DFT results

crystal & case & functional & remark & ¹¹⁵In NMR quadrupolar coupling parameter C_Q [MHz] & quadrupolar asymmetry parameter η_Q \\
\hline
amorphous InGaZnO4 & In atom (bonded to 5 O; 3.05 Å from the defect) at an O vacancy holding two H (charge 0; as two H on metals; the missing O was bonded to 2 Ga and 1 Zn; nearest metals Ga at 1.9 Å, Zn at 2.1 Å, Ga at 2.5 Å, Ga at 3.1 Å and Zn at 3.4 Å) & DFT (r2SCAN) & such values missed their lab check, which had only other elements; a learned potential made the glass & 134 & 0.26 \\